Simulation summary

r2SCAN+rVV10 predicts that adsorbed NH₂ on alpha-cristobalite SiO₂(101), 4.9 single SiOH/nm² (molecular adsorbate, areal density 0.61 nm⁻²) (remark: this method missed its lab check) has an electronic adsorption energy ΔE_ads, exothermic negative of -0.59 eV.
RPA@PBEsol//r2SCAN+rVV10 predicts that HCl on clean Ir(111) (molecular adsorbate, areal density 0.98 nm⁻²) (remark: not checked against measurements; at best metastable, as a reacted form is lower in r2SCAN+rVV10) has an electronic adsorption energy ΔE_ads, exothermic negative of -0.11 eV.
r2SCAN+rVV10//rev-vdW-DF2 predicts that the ScCl₃ adsorbate on the Al/Sc-terminated Al₃Sc(111) slab with a pre-existing Sc adlayer of 10.3 atoms nm⁻² (slab area 1.16 × 10⁻¹⁴ cm² per cell) (remark: the same calculation in rev-vdW-DF2 missed its lab check on clean surfaces; may include the slab's own magnetism; it may split as it lands) has an adsorbate binding energy (negative = attractive) of -4.51 eV and an adsorption energy penalty vs. the clean surface (positive = weaker binding) of -1.39 eV.
RPBE//rev-vdW-DF2 predicts that CH3 adsorbed on Al/Ni-terminated NiAl(110) precovered with 5.3 CH3 per nm² (slab area 0.94 × 10⁻¹⁴ cm² per cell) (remark: the same calculation in rev-vdW-DF2 missed its lab check on clean surfaces) has an adsorbate binding energy (negative = attractive) of -1.11 eV and an adsorption energy penalty vs. the clean surface (positive = weaker binding) of 0.01 eV.